MoNi6Zn in P4/mmm by MACE-MPA-0 (machine-learned potential) → elastic stiffness c44 118.4 GPa, Voigt-Reuss-Hill Poisson ratio ν_VRH 0.289, longitudinal acoustic velocity (polycrystalline average) 5.901 km s⁻¹, transverse wave speed c_T in a polycrystalline solid 3.212 km s⁻¹, θ_D^el 470.5 K